First-principles data

1. bixbyite-phase Y2O3(111) after hydroxylation, with 3.1 OH/nm² in bridging positions, surface Y atom (bonded to 5 O, and to O of the adsorbate; 1.5 Å below the adsorbate-free surface's top heavy atom) beside reacted acetylacetone (enol) (split into C5H7O2 (on Y) and H (on O)), coverage = 0.52/nm2: r2SCAN ΔSCF on r2SCAN+rVV10 geometries (remark: its lab check passed, but had no case like this; other products may be lower; less sure for a transition metal in a compound) Y 3d5/2 relative binding energy (substrate line set to zero) 0.41 eV, initial-state component of the Y 3d5/2 binding energy shift with respect to the substrate line 0.44 eV, final-state (screening) contribution to the Y 3d5/2 binding energy shift from the substrate line -0.03 eV